Simulation summary

1. Laves phase Bi$_{2}$Cs, r²SCAN geometry: r²SCAN + Boltzmann transport with a constant mean free path (remark: not checked against measurements; without dispersion, so weakly bound layers or chains may lie too far apart) transverse ordinary magnetoresistance Δρ/ρ$_{0}$ (three-axis mean, B × mean free path = 100 T·nm) 3.6 %, transverse ordinary magnetoresistance Δρ/ρ$_{0}$ (three-axis mean, B × mean free path = 1000 T·nm) 76 %, orbital Δρ$_{∥}$/ρ$_{0}$ averaged over three axes at Bℓ = 100 T·nm 2.5 %, orbital Δρ$_{∥}$/ρ$_{0}$ averaged over three axes at Bℓ = 1000 T·nm 48 %
2. CrB-type AlHf, at the r2SCAN equilibrium geometry, lattice constants ordered a < c < b: HSE06 + Boltzmann transport with a constant mean free path (remark: not checked against measurements) transverse ordinary magnetoresistance Δρ/ρ$_{0}$ (three-axis mean, B × mean free path = 100 T·nm) 0.95 %, transverse ordinary magnetoresistance Δρ/ρ$_{0}$ (three-axis mean, B × mean free path = 1000 T·nm) 28 %, orbital Δρ$_{∥}$/ρ$_{0}$ averaged over three axes at Bℓ = 100 T·nm 0.49 %, orbital Δρ$_{∥}$/ρ$_{0}$ averaged over three axes at Bℓ = 1000 T·nm 12 %
3. LuPb3 (Pm-3m), r2SCAN structure: r²SCAN + Boltzmann transport with a constant mean free path (remark: not checked against measurements) transverse ordinary magnetoresistance Δρ/ρ$_{0}$ (three-axis mean, B × mean free path = 100 T·nm) 2.9 %, transverse ordinary magnetoresistance Δρ/ρ$_{0}$ (three-axis mean, B × mean free path = 1000 T·nm) 54 %, orbital Δρ$_{∥}$/ρ$_{0}$ averaged over three axes at Bℓ = 100 T·nm 2.1 %, orbital Δρ$_{∥}$/ρ$_{0}$ averaged over three axes at Bℓ = 1000 T·nm 31 %
4. orthorhombic PtSi, r2SCAN-optimized geometry with lattice parameters b < a < c: r²SCAN+SOC + Boltzmann transport with a constant mean free path (remark: not checked against measurements; the lattice has imaginary phonons at 295 K in one or more functionals) transverse ordinary magnetoresistance Δρ/ρ$_{0}$ (three-axis mean, B × mean free path = 100 T·nm) 1.6 %, transverse ordinary magnetoresistance Δρ/ρ$_{0}$ (three-axis mean, B × mean free path = 1000 T·nm) 38 %, orbital Δρ$_{∥}$/ρ$_{0}$ averaged over three axes at Bℓ = 100 T·nm 0.37 %, orbital Δρ$_{∥}$/ρ$_{0}$ averaged over three axes at Bℓ = 1000 T·nm 8.7 %
5. NiTa$_{2}$Se$_{5}$ (Cmcm), r2SCAN-relaxed structure, a < b < c: HSE06 + Boltzmann transport with a constant mean free path (remark: not checked against measurements; without dispersion, so weakly bound layers or chains may lie too far apart; its Fermi surface is small, so slight doping could change this greatly) transverse ordinary magnetoresistance Δρ/ρ$_{0}$ (three-axis mean, B × mean free path = 100 T·nm) 7.4 %, transverse ordinary magnetoresistance Δρ/ρ$_{0}$ (three-axis mean, B × mean free path = 1000 T·nm) 110 %, orbital Δρ$_{∥}$/ρ$_{0}$ averaged over three axes at Bℓ = 100 T·nm 2.9 %, orbital Δρ$_{∥}$/ρ$_{0}$ averaged over three axes at Bℓ = 1000 T·nm 16 %
6. PtLu (Pnma), structure optimized with r2SCAN, axes chosen so that a > c > b: r²SCAN+SOC + Boltzmann transport with a constant mean free path (remark: not checked against measurements) transverse ordinary magnetoresistance Δρ/ρ$_{0}$ (three-axis mean, B × mean free path = 100 T·nm) 2.0 %, transverse ordinary magnetoresistance Δρ/ρ$_{0}$ (three-axis mean, B × mean free path = 1000 T·nm) 57 %, orbital Δρ$_{∥}$/ρ$_{0}$ averaged over three axes at Bℓ = 100 T·nm 0.83 %, orbital Δρ$_{∥}$/ρ$_{0}$ averaged over three axes at Bℓ = 1000 T·nm 16 %
7. LaTe$_{2}$ (Pma2), r2SCAN-optimized geometry with lattice parameters b < a < c: r²SCAN+SOC + Boltzmann transport with a constant mean free path (remark: not checked against measurements; without dispersion, so weakly bound layers or chains may lie too far apart; its Fermi surface is small, so slight doping could change this greatly) transverse ordinary magnetoresistance Δρ/ρ$_{0}$ (three-axis mean, B × mean free path = 100 T·nm) 7.2 %, transverse ordinary magnetoresistance Δρ/ρ$_{0}$ (three-axis mean, B × mean free path = 1000 T·nm) 180 %, orbital Δρ$_{∥}$/ρ$_{0}$ averaged over three axes at Bℓ = 100 T·nm 0.31 %, orbital Δρ$_{∥}$/ρ$_{0}$ averaged over three axes at Bℓ = 1000 T·nm 3.5 %
8. Ni$_{2}$CaGe$_{2}$ (I4/mmm), r²SCAN geometry: PBEsol + Boltzmann transport with a constant mean free path (remark: not checked against measurements) transverse ordinary magnetoresistance Δρ/ρ$_{0}$ (three-axis mean, B × mean free path = 100 T·nm) 1.1 %, transverse ordinary magnetoresistance Δρ/ρ$_{0}$ (three-axis mean, B × mean free path = 1000 T·nm) 33 %, orbital Δρ$_{∥}$/ρ$_{0}$ averaged over three axes at Bℓ = 100 T·nm 0.65 %, orbital Δρ$_{∥}$/ρ$_{0}$ averaged over three axes at Bℓ = 1000 T·nm 16 %
9. Mo3Pd2N (P4132), r2SCAN structure: HSE06 + Boltzmann transport with a constant mean free path (remark: not checked against measurements) transverse ordinary magnetoresistance Δρ/ρ$_{0}$ (three-axis mean, B × mean free path = 100 T·nm) 3.7 %, transverse ordinary magnetoresistance Δρ/ρ$_{0}$ (three-axis mean, B × mean free path = 1000 T·nm) 100 %, orbital Δρ$_{∥}$/ρ$_{0}$ averaged over three axes at Bℓ = 100 T·nm 2.4 %, orbital Δρ$_{∥}$/ρ$_{0}$ averaged over three axes at Bℓ = 1000 T·nm 30 %
10. GaPtLu (Pnma), r2SCAN-optimized geometry with lattice parameters b < a < c: HSE06 + Boltzmann transport with a constant mean free path (remark: not checked against measurements) transverse ordinary magnetoresistance Δρ/ρ$_{0}$ (three-axis mean, B × mean free path = 100 T·nm) 2.4 %, transverse ordinary magnetoresistance Δρ/ρ$_{0}$ (three-axis mean, B × mean free path = 1000 T·nm) 50 %, orbital Δρ$_{∥}$/ρ$_{0}$ averaged over three axes at Bℓ = 100 T·nm 1.1 %, orbital Δρ$_{∥}$/ρ$_{0}$ averaged over three axes at Bℓ = 1000 T·nm 18 %
11. δ-YH$_{2}$ (Fm-3m), r²SCAN geometry: LAK + Boltzmann transport with a constant mean free path (remark: not checked against measurements) transverse ordinary magnetoresistance Δρ/ρ$_{0}$ (three-axis mean, B × mean free path = 100 T·nm) 0.063 %, transverse ordinary magnetoresistance Δρ/ρ$_{0}$ (three-axis mean, B × mean free path = 1000 T·nm) 5.4 %, orbital Δρ$_{∥}$/ρ$_{0}$ averaged over three axes at Bℓ = 100 T·nm 0.057 %, orbital Δρ$_{∥}$/ρ$_{0}$ averaged over three axes at Bℓ = 1000 T·nm 4.6 %
12. Sn$_{7}$Ru$_{3}$ (Im-3m), r²SCAN geometry: PBEsol + Boltzmann transport with a constant mean free path (remark: not checked against measurements) transverse ordinary magnetoresistance Δρ/ρ$_{0}$ (three-axis mean, B × mean free path = 100 T·nm) 5.4 %, transverse ordinary magnetoresistance Δρ/ρ$_{0}$ (three-axis mean, B × mean free path = 1000 T·nm) 120 %, orbital Δρ$_{∥}$/ρ$_{0}$ averaged over three axes at Bℓ = 100 T·nm 3.3 %, orbital Δρ$_{∥}$/ρ$_{0}$ averaged over three axes at Bℓ = 1000 T·nm 39 %